Relaxed structures from a DFT study of interstitial O near the interface of HfO2/SiO2 on Si(001)

They can include metastable forms and reference structures, such as a clean host or a free molecule. Learned potentials proposed many of the starting structures, and made any amorphous part.

A periodic cell (H4Hf33O131Si122), relaxed in r2SCAN:
290
Lattice="10.8885 0 0 0 10.8885 0 1.0762 -0.3654 37.9438" pbc="T T T"
O 2.871 2.745 0.131
O 8.334 8.127 0.189
Si 4.05 3.871 0.278
Si 9.477 9.283 0.257
Si 1.608 1.749 0.407
Si 2.019 7.06 0.368
Si 4.119 9.399 0.404
Si 7.217 6.985 0.488
Si 7.528 1.811 0.555
Si 9.199 3.591 0.591
Si 0.258 8.16 1.532
Si 2.841 0.064 1.598
Si 5.691 2.793 1.639
Si 8.499 0.034 1.704
Si 3.044 5.476 1.711
Si 5.648 8.209 1.731
Si 0.117 2.778 1.843
Si 8.325 5.396 1.784
Si 4.287 1.389 2.961
Si 9.8 6.805 2.985
Si 1.546 9.543 2.985
Si 7.049 9.585 3.035
Si 6.943 4.114 3.146
Si 1.576 4.17 3.06
Si 4.359 6.816 3.117
Si 9.799 1.307 3.183
Si 5.642 0.037 4.371
Si 2.943 2.748 4.363
Si 8.363 2.716 4.429
Si 0.228 5.5 4.429
Si 2.927 8.2 4.373
Si 8.418 8.176 4.356
Si 0.272 -0.042 4.48
Si 5.66 5.476 4.521
Si 1.621 1.381 5.776
Si 6.994 1.372 5.77
Si 4.265 4.09 5.788
Si 9.747 4.1 5.763
Si 7.072 6.845 5.792
Si 1.583 6.856 5.77
Si 9.749 9.507 5.782
Si 4.299 9.552 5.751
Si 2.964 0.025 7.148
Si 8.375 0.005 7.1
Si 0.226 2.735 7.119
Si 5.648 2.737 7.127
Si 2.923 5.48 7.121
Si 5.674 8.198 7.125
Si 8.405 5.457 7.152
Si 0.218 8.167 7.151
Si 4.326 1.385 8.513
Si 9.729 1.367 8.465
Si 1.575 4.121 8.478
Si 7.011 4.089 8.487
Si 4.306 6.815 8.481
Si 9.758 6.813 8.525
Si 1.582 9.536 8.489
Si 7.041 9.553 8.49
Si 11.067 -0.015 9.821
Si 8.358 2.712 9.841
Si 2.964 2.789 9.825
Si 2.96 8.184 9.847
Si 5.706 0.029 9.856
Si 5.658 5.45 9.851
Si 11.11 5.445 9.873
Si 8.38 8.183 9.864
Si 1.569 1.388 11.068
Si 9.696 4.086 11.186
Si 1.595 6.82 11.208
Si 7.003 6.82 11.207
Si 4.366 9.54 11.185
Si 7.037 1.362 11.278
Si 4.326 4.106 11.262
Si 9.716 9.54 11.258
Si 2.98 0.093 12.388
Si 11.065 2.658 12.434
Si 5.686 2.731 12.649
Si 2.972 5.511 12.597
Si 8.352 5.465 12.562
Si 5.694 8.182 12.615
Si 11.116 8.171 12.568
Si 8.338 -0.035 12.689
Si 1.533 4.044 13.713
Si 1.683 9.604 13.722
Si 4.288 1.315 13.927
Si 9.787 1.324 13.934
Si 9.737 6.816 13.93
Si 7.029 4.123 14.015
Si 4.276 6.908 14.029
Si 7.008 9.482 14.143
Si 0.569 0.17 15.146
Si 2.625 2.512 15.062
Si 10.938 5.183 15.077
Si 8.725 2.97 15.198
Si 3.299 8.758 15.185
Si 5.101 10.397 15.229
Si 5.867 5.757 15.307
Si 8.24 7.852 15.453
O 1.575 1.377 15.6
O 9.846 4.083 15.688
O 7.064 6.767 15.78
H 0.833 5.818 16.159
O 3.039 3.318 16.411
O 8.136 2.211 16.521
O 11.22 10.219 16.54
H 5.37 -0.069 16.634
O 2.506 8.601 16.642
O 5.12 5.36 16.699
O 8.919 8.143 16.929
Si 1.318 9.33 17.494
Si 2.542 3.389 17.949
Si 7.827 2.705 18.033
O 6.42 3.507 17.97
O 1.019 3.993 18.036
O 9.967 5.943 17.975
Si 5.272 4.636 18.126
Si 9.789 7.545 18.174
O 11.259 8.223 18.195
O 9.185 3.49 18.5
O 2.608 1.916 18.588
O 3.773 4.224 18.629
Si 10.46 4.522 18.616
O 2.036 10.23 18.63
O 7.467 1.448 18.965
O 5.881 5.597 19.279
Si 2.01 0.722 19.481
O 9.048 7.878 19.603
O 11.342 1.116 19.749
O 6.503 10.023 19.948
Si 7.471 0.433 20.21
O 10.726 4.801 20.177
O 9.048 0.014 20.368
Si 6.34 5.197 20.784
O 2.829 0.561 20.86
Si 10.25 0.954 20.906
O 7.774 4.512 21.001
Si 9.137 8.056 21.213
Hf 5.86 8.796 21.331
O 5.278 4.127 21.426
O 6.299 6.667 21.505
O 7.07 1.089 21.625
O 9.764 2.369 21.556
Hf 9.659 4.469 21.731
O 3.271 5.718 21.657
O 3.951 8.223 21.748
O 10.346 8.884 21.783
O 9.145 6.579 21.938
O 7.772 8.631 22.003
O 2.877 3.09 22.17
Si 3.894 4.321 22.198
O 10.948 0.37 22.264
O 1.394 7.431 22.321
Si 3.01 7.106 22.409
O 5.241 10.306 22.592
Hf 3.175 1 22.752
O 0.812 6.138 22.804
O 11.028 3.869 23.148
Hf 7.554 6.693 23.306
Hf 11.444 9.444 23.317
O 2.506 9.891 23.29
Hf 6.593 0.847 23.525
O 4.92 1.948 23.593
Hf 10.46 1.839 23.715
O 1.674 1.719 23.783
O 3.844 4.589 23.85
O 6.463 5.047 23.8
O 8.404 2.119 23.918
O 8.863 4.999 23.918
O 5.822 7.664 23.987
O 3.34 7.21 24.051
Hf 1.861 3.788 24.228
Hf 4.399 9.235 24.203
O 10.622 -0.102 24.706
Hf 10.429 6.149 24.671
O 8.723 7.543 24.741
O 11.435 7.973 24.768
O 6.253 10.161 24.875
Hf 7.522 3.671 24.988
Hf 5.031 5.937 24.98
O 3.751 0.272 25.074
O 11.064 2.984 25.389
O 1.344 5.492 25.389
O 6.638 1.69 25.525
Hf 4.577 2.2 25.703
O 2.764 3.004 25.913
O 5.601 4.023 25.914
Hf 2.136 7.317 26.054
O 3.713 8.739 26.084
O 6.699 6.316 26.287
O 3.733 6.002 26.498
O 8.646 9.81 26.508
O 9.815 6.08 26.569
Hf 6.873 -0.192 26.746
Hf 8.322 7.634 26.764
Hf 10.564 10.494 26.754
O 1.512 0.778 26.898
O 8.012 3.806 26.89
O 1.306 9.152 26.912
Hf 3.055 10.473 26.959
O 9.96 1.468 27.16
Hf 0.958 2.704 27.222
O 4.727 0.917 27.346
O 6.527 8.872 27.554
Hf 6.524 4.958 27.875
O 9.971 7.976 28.038
O 1.922 6.894 28.077
O 7.279 1.186 28.188
O 10.406 3.971 28.216
O 2.273 3.807 28.345
Hf 8.886 2.567 28.397
O 4.922 3.718 28.451
Hf 3.399 5.486 28.51
O 8.034 6.211 28.517
Hf 9.972 5.908 28.742
O 5.235 6.438 28.823
O 2.804 9.723 28.908
O 10.639 10.358 28.872
Hf 0.829 8.556 28.993
Hf 5.613 1.925 29.201
O 0.933 1.9 29.381
O 7.295 3.524 29.41
Hf 5.786 8.37 29.385
O 5.436 10.523 29.668
O 3.743 1.537 29.89
O 11.07 6.971 30.126
Hf 2.371 2.994 30.227
O 9.277 1.923 30.284
O 2.934 5.139 30.397
O 7.39 8.215 30.376
Hf 3.645 10.399 30.546
Hf 10.896 0.513 30.587
O 9.537 4.705 30.747
O 4.443 8.506 30.906
O 0.908 9.396 30.902
O 5.853 2.538 31.238
Hf 7.933 3.279 31.403
O 1.956 0.887 31.608
O 1.06 3.729 31.661
Si 7.711 8.43 31.946
Si 10.577 4.54 31.963
O 3.503 3.403 32.092
O 7.075 4.96 32.082
Hf 11.164 7.898 32.149
O 9.173 7.875 32.218
O 9.876 0.123 32.279
O 2.402 7.242 32.259
O 7.457 9.981 32.303
Si 4.839 2.623 32.518
Hf 2.515 5.215 32.47
O 7.802 1.737 32.633
O 11.237 5.847 32.635
O 3.215 9.861 32.706
O 6.505 7.619 32.771
Si 8.402 0.275 32.919
O 4.27 1.133 32.874
Si 2.751 0.499 32.997
O 4.728 5.969 32.955
Hf 4.064 7.977 32.965
O 9.76 3.62 33.064
Si 6.378 5.965 33.102
O 5.451 3.333 33.851
O 11.202 8.747 33.94
O 1.931 0.8 34.318
O 2.439 5.223 34.429
O 8.256 0.085 34.542
O 7.189 5.857 34.514
Si 9.984 3.46 34.725
O 3.418 7.642 34.823
O 11.51 2.905 35.063
O 9.262 7.486 35.245
O 8.79 2.529 35.253
O 3.49 2.562 35.326
O 9.641 4.933 35.283
Si 1.958 1.981 35.441
Si 5.118 2.818 35.378
Si 2.445 6.477 35.447
Si 10.758 8.161 35.367
O 6.2 1.588 35.528
Si 8.489 6.08 35.475
Si 7.813 1.261 35.557
O 11.826 7.005 35.739
O 5.445 3.828 36.618
O 10.809 9.247 36.606
O 1.866 1.291 36.904
O 2.873 5.901 36.907
O 7.868 6.009 36.975
O 8.167 0.795 37.053
H 5.844 9.604 37.136
H 10.763 3.649 37.207
O 4.113 7.897 37.874

A periodic cell (H4Hf33O131Si122), relaxed in r2SCAN:
290
Lattice="10.8885 0 0 0 10.8885 0 1.0762 -0.3654 37.9438" pbc="T T T"
O 2.859 2.725 0.125
O 8.322 8.108 0.181
Si 9.466 9.263 0.249
Si 4.038 3.851 0.272
Si 1.595 1.73 0.402
Si 2.007 7.041 0.353
Si 4.106 9.381 0.399
Si 7.516 1.795 0.548
Si 7.205 6.966 0.483
Si 9.187 3.575 0.587
Si 0.248 8.141 1.525
Si 2.83 0.046 1.596
Si 5.68 2.776 1.637
Si 8.489 0.016 1.697
Si 3.032 5.459 1.704
Si 5.637 8.192 1.727
Si 0.106 2.762 1.839
Si 8.314 5.38 1.783
Si 4.277 1.373 2.96
Si 9.791 6.79 2.984
Si 1.536 9.525 2.983
Si 7.039 9.569 3.032
Si 6.932 4.098 3.145
Si 1.567 4.154 3.058
Si 4.347 6.8 3.113
Si 9.788 1.29 3.179
Si 5.635 0.023 4.371
Si 2.935 2.734 4.363
Si 8.355 2.701 4.429
Si 0.221 5.486 4.429
Si 2.918 8.185 4.374
Si 8.41 8.163 4.355
Si 5.651 5.463 4.52
Si 0.262 10.832 4.479
Si 1.613 1.367 5.777
Si 6.987 1.358 5.772
Si 4.258 4.077 5.791
Si 9.74 4.087 5.765
Si 1.575 6.841 5.773
Si 7.064 6.832 5.792
Si 4.291 9.538 5.753
Si 9.741 9.494 5.784
Si 8.368 -0.008 7.106
Si 0.221 2.723 7.123
Si 5.644 2.727 7.13
Si 2.917 5.467 7.127
Si 5.669 8.186 7.129
Si 2.958 0.013 7.151
Si 8.399 5.446 7.154
Si 0.212 8.156 7.155
Si 4.321 1.377 8.516
Si 9.724 1.356 8.471
Si 1.569 4.11 8.486
Si 7.007 4.078 8.493
Si 4.302 6.804 8.487
Si 9.751 6.803 8.53
Si 1.577 9.524 8.494
Si 7.034 9.541 8.498
Si 11.064 -0.025 9.828
Si 2.962 2.78 9.834
Si 5.7 0.023 9.862
Si 8.357 2.703 9.851
Si 5.656 5.441 9.86
Si 11.104 5.438 9.88
Si 2.958 8.175 9.853
Si 8.375 8.171 9.875
Si 1.569 1.377 11.076
Si 9.694 4.079 11.199
Si 1.592 6.813 11.216
Si 6.998 6.81 11.225
Si 4.36 9.536 11.193
Si 7.033 1.355 11.286
Si 4.325 4.1 11.273
Si 9.714 9.531 11.266
Si 2.974 0.082 12.406
Si 11.074 2.654 12.443
Si 2.971 5.508 12.608
Si 8.348 5.453 12.582
Si 5.689 8.185 12.626
Si 11.119 8.166 12.579
Si 8.336 -0.042 12.695
Si 5.684 2.724 12.663
Si 1.545 4.033 13.73
Si 1.674 9.601 13.751
Si 4.285 1.306 13.94
Si 9.79 1.32 13.931
Si 9.745 6.808 13.936
Si 7.02 4.113 14.041
Si 4.259 6.925 14.038
Si 7.011 9.479 14.157
Si 2.631 2.502 15.093
Si 10.948 5.176 15.084
Si 0.557 0.173 15.169
Si 8.737 2.957 15.205
Si 3.284 8.772 15.231
Si 5.103 10.395 15.247
Si 5.855 5.775 15.3
Si 8.254 7.844 15.461
O 1.57 1.374 15.621
O 9.854 4.076 15.689
O 7.071 6.763 15.765
H 0.85 5.802 16.166
O 3.062 3.283 16.449
O 8.201 2.176 16.541
H 5.379 -0.059 16.647
O 11.195 10.238 16.57
O 5.084 5.446 16.698
O 2.494 8.656 16.698
O 8.924 8.101 16.948
Si 1.29 9.37 17.549
O 6.522 3.638 17.829
Si 7.868 2.761 18.015
Si 2.617 3.377 18.003
O 10.051 5.925 17.989
O 1.092 3.981 18.116
Si 5.332 4.699 18.101
Si 9.795 7.514 18.197
O 11.231 8.258 18.245
O 9.245 3.485 18.513
O 3.87 4.218 18.629
O 2.721 1.92 18.682
Si 10.52 4.512 18.658
O 1.972 10.283 18.696
O 7.39 1.606 19.019
O 5.963 5.64 19.26
Si 2.086 0.748 19.587
O 8.997 7.759 19.621
O 0.586 1.286 19.935
O 6.638 10.161 20.012
O 10.702 4.778 20.231
Si 7.519 0.63 20.285
O 9.115 0.317 20.404
Si 6.344 5.28 20.793
O 2.914 0.485 20.945
Si 10.371 1.066 21.064
O 7.786 4.624 21.106
O 2.679 5.151 21.163
Si 9.203 8.032 21.211
O 3.578 6.314 21.274
O 5.237 4.216 21.366
Hf 6.008 8.91 21.36
O 6.347 6.763 21.49
O 10.383 8.991 21.547
O 7.105 1.262 21.702
Hf 9.683 4.498 21.824
O 10.008 2.454 21.9
Si 3.783 4.264 22.019
O 4.139 8.484 22.016
O 9.321 6.63 22.081
O 7.871 8.635 22.055
O 2.9 2.944 22.199
O 1.494 7.701 22.2
O 10.965 0.303 22.367
Si 3.008 7.399 22.384
O 5.353 10.417 22.631
Hf 3.179 0.987 22.861
O 11.253 4.795 23.151
Hf 11.511 9.273 23.165
Hf 7.575 6.678 23.317
O 2.502 9.952 23.407
Hf 6.579 0.916 23.595
O 3.715 4.781 23.605
O 4.92 2.032 23.675
O 1.568 1.789 23.78
O 6.44 5.051 23.752
Hf 10.415 1.575 23.969
O 8.393 2.063 24.03
O 8.826 4.918 23.951
O 3.334 7.282 24.045
O 5.873 7.657 24.043
Hf 1.841 3.824 24.147
Hf 4.46 9.247 24.179
Hf 10.422 6.042 24.734
O 11.426 7.851 24.689
O 10.574 10.625 24.745
O 8.719 7.484 24.78
Hf 4.99 5.935 24.888
O 6.263 10.169 24.908
Hf 7.475 3.671 24.995
O 3.748 0.351 25.077
O 10.991 3.116 25.267
O 1.384 5.503 25.441
O 6.594 1.69 25.619
Hf 4.56 2.217 25.802
O 5.544 4.049 25.828
O 2.735 3.057 25.861
Hf 2.144 7.341 25.994
O 3.716 8.787 26.065
O 6.693 6.264 26.274
O 3.757 6.032 26.465
O 9.772 6.001 26.603
O 8.597 9.778 26.559
Hf 6.808 -0.237 26.791
O 1.458 0.802 26.834
Hf 8.28 7.596 26.77
Hf 10.507 10.446 26.796
O 7.965 3.773 26.899
O 1.265 9.14 26.875
Hf 3.005 10.477 26.926
O 9.922 1.48 27.037
Hf 0.925 2.736 27.142
O 4.704 0.839 27.385
O 6.483 8.801 27.556
Hf 6.489 4.938 27.851
O 9.959 7.94 28.027
O 1.942 6.917 28.057
O 7.283 1.126 28.228
O 10.383 3.933 28.199
O 4.92 3.597 28.326
O 2.245 3.787 28.301
Hf 8.862 2.521 28.377
Hf 3.349 5.484 28.454
O 7.992 6.184 28.53
Hf 9.929 5.869 28.751
O 5.199 6.371 28.829
O 2.751 9.734 28.879
O 10.603 10.344 28.875
Hf 11.702 8.521 28.978
Hf 5.606 1.878 29.207
O 0.917 1.875 29.341
O 7.279 3.486 29.402
Hf 5.754 8.313 29.385
O 5.415 10.471 29.67
O 3.73 1.512 29.896
O 11.067 6.935 30.108
Hf 2.351 2.97 30.191
O 9.274 1.907 30.27
O 2.926 5.1 30.355
O 7.363 8.185 30.372
Hf 3.612 10.367 30.523
Hf 10.887 0.504 30.582
O 9.517 4.686 30.733
O 4.389 8.462 30.88
O 0.89 9.367 30.885
O 5.831 2.527 31.233
Hf 7.912 3.26 31.389
O 1.933 0.865 31.599
O 1.041 3.708 31.626
Si 10.561 4.515 31.946
Si 7.696 8.407 31.938
O 3.478 3.379 32.075
O 7.065 4.944 32.075
Hf 11.149 7.873 32.138
O 2.382 7.217 32.244
O 9.158 7.847 32.2
O 9.866 0.11 32.271
O 7.45 9.959 32.292
Hf 2.5 5.191 32.441
Si 4.814 2.606 32.511
O 7.785 1.714 32.613
O 11.221 5.82 32.618
O 3.2 9.841 32.688
O 6.486 7.601 32.766
Si 8.389 0.256 32.909
O 4.251 1.116 32.873
O 4.712 5.948 32.935
Si 2.734 0.479 32.985
O 9.75 3.594 33.049
Hf 4.043 7.954 32.951
Si 6.361 5.946 33.094
O 5.428 3.319 33.842
O 11.184 8.723 33.927
O 1.915 0.778 34.308
O 2.426 5.201 34.402
O 8.24 0.069 34.531
O 7.168 5.839 34.508
Si 9.97 3.439 34.712
O 3.398 7.619 34.806
O 11.495 2.883 35.055
O 8.774 2.511 35.238
O 9.244 7.466 35.235
O 3.473 2.542 35.32
O 9.624 4.913 35.266
Si 1.943 1.958 35.433
Si 5.1 2.8 35.37
Si 2.428 6.45 35.428
Si 10.742 8.136 35.356
Si 7.798 1.244 35.548
O 6.184 1.572 35.516
Si 8.472 6.059 35.466
O 11.808 6.974 35.719
O 5.43 3.808 36.611
O 10.8 9.22 36.595
O 1.852 1.27 36.898
O 2.86 5.883 36.891
O 8.153 0.782 37.045
O 7.859 5.987 36.969
H 5.832 9.588 37.133
H 10.749 3.634 37.202
O 4.103 7.879 37.864

A periodic cell (H4Hf33O131Si122), relaxed in r2SCAN:
290
Lattice="10.8885 0 0 0 10.8885 0 1.0762 -0.3654 37.9438" pbc="T T T"
O 2.884 2.729 0.124
O 8.345 8.105 0.194
Si 4.056 3.863 0.271
Si 9.484 9.266 0.268
Si 1.619 1.738 0.407
Si 2.026 7.042 0.358
Si 4.13 9.378 0.393
Si 7.224 6.967 0.495
Si 7.536 1.801 0.559
Si 9.213 3.579 0.59
Si 0.274 8.147 1.531
Si 2.858 0.049 1.588
Si 5.703 2.789 1.637
Si 8.511 0.023 1.706
Si 3.056 5.465 1.707
Si 5.66 8.198 1.731
Si 0.132 2.769 1.844
Si 8.342 5.383 1.786
Si 4.304 1.376 2.953
Si 9.82 6.792 2.985
Si 1.567 9.53 2.98
Si 7.065 9.573 3.034
Si 6.961 4.102 3.146
Si 1.595 4.158 3.059
Si 4.375 6.803 3.114
Si 9.818 1.294 3.18
Si 5.664 0.03 4.366
Si 2.966 2.736 4.358
Si 8.385 2.705 4.426
Si 0.252 5.49 4.428
Si 2.95 8.19 4.37
Si 8.44 8.166 4.353
Si 5.682 5.468 4.518
Si 0.296 10.836 4.475
Si 4.325 9.542 5.745
Si 1.647 1.369 5.771
Si 7.02 1.361 5.766
Si 4.291 4.078 5.784
Si 9.773 4.088 5.759
Si 1.61 6.845 5.766
Si 7.098 6.834 5.789
Si 9.777 9.496 5.777
Si 2.994 0.016 7.142
Si 8.406 -0.004 7.094
Si 0.256 2.725 7.114
Si 5.678 2.729 7.121
Si 8.435 5.447 7.146
Si 2.954 5.472 7.116
Si 0.25 8.158 7.146
Si 5.705 8.191 7.12
Si 4.359 1.376 8.506
Si 9.763 1.355 8.46
Si 1.607 4.113 8.47
Si 7.045 4.077 8.481
Si 4.341 6.808 8.476
Si 9.792 6.802 8.517
Si 1.619 9.524 8.482
Si 7.077 9.543 8.484
Si 5.744 0.021 9.846
Si 11.107 -0.028 9.811
Si 8.395 2.702 9.836
Si 3.001 2.785 9.815
Si 5.7 5.446 9.842
Si 2.999 8.178 9.845
Si 11.145 5.437 9.865
Si 8.421 8.173 9.855
Si 1.609 1.38 11.051
Si 4.367 4.105 11.248
Si 9.734 4.08 11.18
Si 1.631 6.811 11.201
Si 7.05 6.811 11.203
Si 4.414 9.533 11.182
Si 9.763 9.524 11.249
Si 7.077 1.349 11.27
Si 3.028 0.096 12.372
Si 11.105 2.647 12.417
Si 5.731 2.734 12.63
Si 3.016 5.51 12.586
Si 8.399 5.462 12.565
Si 5.75 8.175 12.613
Si 11.159 8.157 12.572
Si 8.388 -0.055 12.672
Si 1.581 4.03 13.687
Si 1.738 9.601 13.701
Si 4.339 1.325 13.908
Si 9.826 1.312 13.912
Si 9.791 6.796 13.95
Si 7.069 4.118 14.006
Si 4.321 6.909 14.02
Si 7.086 9.462 14.144
Si 2.669 2.511 15.05
Si 0.614 0.166 15.113
Si 10.996 5.145 15.073
Si 3.397 8.806 15.147
Si 8.761 2.949 15.181
Si 5.192 10.421 15.189
Si 5.891 5.741 15.3
Si 8.29 7.811 15.49
O 1.618 1.371 15.572
O 9.906 4.035 15.662
O 7.087 6.748 15.783
H 0.92 5.749 16.15
O 3.056 3.326 16.401
O 8.16 2.207 16.508
O 11.258 10.21 16.502
H 5.431 -0.058 16.603
O 2.682 8.764 16.645
O 5.122 5.332 16.679
O 8.955 8.035 16.992
Si 1.375 9.323 17.436
O 10.054 5.786 17.895
O 0.537 8.039 17.918
Si 7.887 2.698 18.028
Si 2.612 3.337 17.956
O 6.569 3.632 17.989
O 1.114 3.961 18.149
Si 5.336 4.662 18.127
Si 9.963 7.388 18.102
O 2.595 1.824 18.499
O 9.292 3.357 18.535
O 3.886 4.107 18.642
Si 10.523 4.434 18.678
O 1.873 10.187 18.711
O 7.421 1.463 18.935
O 5.861 5.722 19.237
Si 1.973 0.719 19.484
O 9.521 7.644 19.662
O 11.363 1.201 19.909
O 6.519 10.063 19.893
Si 7.429 0.496 20.22
O 10.661 4.771 20.242
O 9.015 0.192 20.462
Si 6.395 5.464 20.745
O 1.024 7.278 20.73
O 2.883 0.605 20.803
O 7.808 4.742 20.96
O 3.726 8.204 21.043
Si 10.261 1.007 21.056
Si 10.315 7.539 21.077
O 3.009 5.688 21.222
Hf 5.631 8.993 21.247
O 6.434 7.004 21.351
Si 2.513 7.205 21.37
O 5.317 4.507 21.506
O 6.871 1.141 21.587
O 9.907 2.433 21.823
Hf 9.592 4.466 21.851
O 10.336 8.865 21.952
Si 3.822 4.571 22.055
O 3.012 3.192 22.157
O 9.443 6.588 22.165
O 10.833 0.304 22.399
O 7.151 9.223 22.589
O 4.841 10.386 22.578
Hf 3.166 1.092 22.673
O 1.939 7.527 22.948
O 11.314 4.829 23.074
Hf 7.399 7.304 23.227
O 2.39 10.09 23.294
Hf 6.563 0.619 23.486
Hf 11.422 9.437 23.461
O 1.534 1.911 23.562
O 4.921 1.871 23.639
O 3.71 5.001 23.656
O 6.728 5.384 23.836
Hf 10.361 1.699 23.913
O 8.302 1.82 23.927
O 9.04 4.433 23.979
O 2.886 7.605 24.049
O 5.476 7.679 23.99
Hf 1.863 3.89 24.11
Hf 4.164 9.359 24.286
Hf 10.301 5.992 24.681
O 10.624 -0.107 24.827
O 8.604 7.448 24.794
O 11.225 7.906 24.837
Hf 7.458 3.561 24.909
Hf 5.084 5.902 24.966
O 6.023 10.097 24.968
O 3.565 0.32 25.186
O 11.056 3.083 25.265
O 1.264 5.526 25.43
O 6.583 1.582 25.561
O 5.526 3.972 25.636
Hf 4.541 2.132 25.707
O 2.752 3.051 25.816
Hf 1.985 7.334 26.077
O 3.587 8.764 26.173
O 3.673 6.058 26.433
O 6.607 6.319 26.412
O 8.57 9.787 26.5
O 9.695 6.006 26.588
Hf 6.767 -0.214 26.777
O 7.892 3.739 26.845
Hf 8.256 7.599 26.812
Hf 10.45 10.482 26.874
O 1.438 0.817 26.967
O 1.198 9.176 26.97
O 9.905 1.516 27.058
Hf 0.932 2.753 27.129
Hf 2.966 10.485 27.061
O 4.712 0.845 27.391
O 6.505 8.821 27.608
Hf 6.524 4.953 27.921
O 1.857 6.884 28.122
O 9.93 7.945 28.053
O 7.268 1.143 28.22
O 10.373 3.952 28.187
O 4.934 3.643 28.302
O 2.261 3.771 28.294
Hf 8.849 2.549 28.384
Hf 3.346 5.486 28.442
O 8.01 6.177 28.599
Hf 9.949 5.879 28.763
O 5.175 6.384 28.862
O 10.53 10.364 28.93
Hf 11.654 8.544 29.047
O 2.702 9.722 28.998
Hf 5.591 1.902 29.182
O 0.868 1.91 29.405
O 7.276 3.51 29.412
Hf 5.752 8.323 29.415
O 5.41 10.484 29.681
O 3.715 1.526 29.879
Hf 2.333 2.979 30.201
O 11.024 6.95 30.157
O 9.223 1.913 30.285
O 2.895 5.103 30.348
O 7.356 8.18 30.409
Hf 10.854 0.529 30.632
Hf 3.64 10.395 30.585
O 9.522 4.677 30.745
O 4.407 8.489 30.929
O 11.684 9.386 30.944
O 5.822 2.538 31.22
Hf 7.902 3.263 31.409
O 1.928 0.864 31.62
O 1.041 3.711 31.663
Si 10.555 4.514 31.967
Si 7.678 8.418 31.974
O 3.477 3.389 32.077
O 7.059 4.959 32.086
Hf 11.12 7.871 32.184
O 9.846 0.171 32.331
O 2.372 7.225 32.256
O 9.133 7.856 32.263
O 7.438 9.977 32.304
Hf 2.494 5.199 32.447
Si 4.812 2.611 32.505
O 11.207 5.819 32.647
O 7.74 1.733 32.65
O 3.188 9.845 32.727
O 6.468 7.615 32.804
Si 8.358 0.279 32.941
O 4.245 1.114 32.852
Si 2.722 0.485 33.008
O 4.704 5.951 32.951
Hf 4.032 7.956 32.978
O 9.735 3.591 33.063
Si 6.354 5.954 33.112
O 5.424 3.315 33.842
O 11.184 8.734 33.962
O 1.912 0.79 34.331
O 2.416 5.204 34.41
O 7.163 5.841 34.525
O 8.203 0.07 34.558
Si 9.96 3.441 34.726
O 3.385 7.62 34.831
O 11.487 2.891 35.069
O 8.768 2.511 35.26
O 3.468 2.561 35.324
O 9.617 4.916 35.277
O 9.241 7.471 35.26
Si 1.94 1.976 35.449
Si 5.095 2.816 35.376
Si 2.418 6.446 35.444
Si 10.74 8.138 35.385
O 6.172 1.585 35.543
Si 8.469 6.063 35.482
Si 7.782 1.251 35.574
O 11.799 6.969 35.744
O 5.431 3.833 36.608
O 10.81 9.229 36.616
O 1.861 1.286 36.912
O 2.861 5.877 36.903
O 7.861 5.989 36.986
O 8.148 0.785 37.066
H 5.857 9.578 37.124
H 10.773 3.642 37.206
O 4.128 7.872 37.861
